Simulation summary

Lu2FeTiO6 (space group P-1) was studied in r²SCAN+U, where its shortest Ti–O distance equals 1.95 Å, its shortest Fe–O distance equals 2.07 Å and its shortest Lu–O distance equals 2.15 Å.
Within r2SCAN, Y$_{2}$Ir$_{2}$Sn (space group Immm) is found to have a mean atoms-in-molecules (AIM) basin volume for Y of 15.2 Å³, a mean atoms-in-molecules (AIM) basin volume for Ir of 26.6 Å³ and a mean atoms-in-molecules (AIM) basin volume for Sn of 23.8 Å³.
Within r²SCAN+rVV10, (ClF$_{2}$)(AsF$_{6}$) (space group C2/c) is found to have a formation enthalpy of -1.7 eV/atom.
Ba3AuIn3 (space group C2/m) was studied in r2SCAN, where its In 5p PDOS per atom integrated over occupied states equals 2.7 and its occupied In 5p band center relative to the Fermi level equals -1.48 eV.
Hf$_{2}$Ti$_{3}$Si$_{4}$ (space group P2$_{1}$/c) was studied in r2SCAN, where its Hf 5d PDOS per atom integrated over occupied states equals 3.2, its occupied Hf 5d band center relative to the Fermi level equals -2.36 eV, its Ti 3d PDOS per atom integrated over occupied states equals 3.0, its occupied Ti 3d band center relative to the Fermi level equals -1.60 eV, its Si 3p PDOS per atom integrated over occupied states equals 3.0 and its occupied Si 3p band center relative to the Fermi level equals -3.21 eV.
Within r2SCAN, Li4RhPdTl2 (space group No. 115) is found to have a zz component of the Tl electric-field-gradient tensor in its principal axis system of -9.79 ×10²¹ V/m² and a thallium electric field gradient (EFG) asymmetry parameter of 0.94.
Within r²SCAN+rVV10, Nd$_{3}$TiSb$_{5}$ (space group P6$_{3}$/mcm) is found to have an occupied Sb 5p band center relative to the Fermi level of -2.69 eV.
PbLu$_{2}$S$_{4}$ (space group Pnma) was studied in r2SCAN, where its ΔE$_{hull}$ equals 0.0 meV atom⁻¹, its cohesive energy per atom equals 5.19 eV/atom, its ρ equals 6.91 g/cm^3 and its formation energy with SOC equals -1.818 eV/atom. Experimentally, PbLu2S4 (phase not stated) has a density of 6.964 g/cm³ (orthorhombic, X-ray density).